Simulation summary

glassy AlLaSiHfOx (Al:La:Si:Hf = 63:16:14:7) by r2SCAN+rVV10 (remark: a learned potential made the glass) => mass density 4.291 g cm⁻³, modulus of elasticity 120 GPa, average cation coordination number 5.08, mean bond distance 1.986 Å, formation energy -3.34 eV atom⁻¹
melt-quenched amorphous Fe–Zr–Co–Si (65 at.% Fe, 20 at.% Zr, 9 at.% Co and 6 at.% Si) by r2SCAN meta-GGA (remark: a learned potential made the glass) => mass density 7.328 g cm⁻³, average CN 12.5, mean bond distance 2.708 Å, formation energy -0.0386 eV atom⁻¹
melt-quenched amorphous WNi (atomic ratio W:Ni = 80:20) by r2SCAN meta-GGA (remark: a learned potential made the glass) => mass density 17.37 g cm⁻³, average CN 12.7, mean bond distance 2.806 Å, formation energy 0.327 eV atom⁻¹
glassy Y-Hf-O-N (cation ratio Y:Hf = 61:39, N/(N+O) = 0.42) by r2SCAN+rVV10 (remark: a learned potential made the glass) => mass density 6.898 g cm⁻³, modulus of elasticity 121 GPa, average cation coordination number 5.64, mean bond distance 2.241 Å, formation energy -2.89 eV atom⁻¹
glassy TaTiOx (Ta:Ti = 55:45) by r2SCAN+rVV10 (remark: a learned potential made the glass) => mass density 6.311 g cm⁻³, modulus of elasticity 101 GPa, average cation coordination number 5.69, mean bond distance 1.950 Å, formation energy -3.13 eV atom⁻¹
amorphous Sb40Ge20As9Te31 by r2SCAN+rVV10 (remark: a learned potential made the glass) => mass density 5.800 g cm⁻³, modulus of elasticity 30.3 GPa, average CN 3.01, mean bond distance 2.764 Å, formation energy 0.0839 eV atom⁻¹
a-SiTiOx (Si:Ti = 91:9) by r2SCAN+rVV10 (remark: a learned potential made the glass) => mass density 2.342 g cm⁻³, modulus of elasticity 63.1 GPa, average cation coordination number 4.03, mean bond distance 1.640 Å, formation energy -2.98 eV atom⁻¹
glassy SnInMgOx (Sn:In:Mg = 58:24:18) by r2SCAN+rVV10 (remark: a learned potential made the glass) => mass density 6.267 g cm⁻³, modulus of elasticity 127 GPa, average cation coordination number 5.75, mean bond distance 2.089 Å, formation energy -1.93 eV atom⁻¹
glassy InSiOx (In:Si = 70:30) by r2SCAN+rVV10 (remark: a learned potential made the glass) => mass density 5.508 g cm⁻³, modulus of elasticity 92.8 GPa, average cation coordination number 5.11, mean bond distance 2.031 Å, formation energy -2.17 eV atom⁻¹
amorphous In64Ga23Hf13 oxide by r2SCAN+rVV10 (remark: a learned potential made the glass) => mass density 6.917 g cm⁻³, modulus of elasticity 114 GPa, average cation coordination number 5.50, mean bond distance 2.101 Å, formation energy -2.11 eV atom⁻¹
glassy Ge–Sb–Te–Se (29 at.% Ge, 12 at.% Sb, 34.2 at.% Te and 24.8 at.% Se) by a learned potential => mass density 5.153 g cm⁻³, number density 31.37 atoms/nm³, mean coordination number (MCN) 2.858
glassy Al-Hf-Zr-O-N (cation ratio Al:Hf:Zr = 39:33:28, N/(N+O) = 0.05) by r2SCAN+rVV10 (remark: a learned potential made the glass) => mass density 6.298 g cm⁻³, modulus of elasticity 160 GPa, average cation coordination number 5.71, mean bond distance 2.024 Å, formation energy -3.41 eV atom⁻¹